Computed values

Q: What does RPBE give for Pt segregated at the Σ5 (310)[001] symmetric tilt grain boundary in fcc Cu (one solute per 0.81 nm² of boundary area) (remark: the same calculation in r2SCAN missed its lab check)?
A: The solute segregation energy to the lowest-energy site from a substitutional site in bulk Cu (negative if bound) is -0.20 eV.